Computed values

r²SCAN0 run on ordered Sc0.75Al0.25N in P-43m finished: E_mix (ref. AlN and ScN, both F-43m) = 85.58 meV/atom
RPA@r²SCAN run on ordered Sc0.5Al0.5N in P-4m2 finished: E_mix (ref. AlN and ScN, both F-43m) = 116.5 meV/atom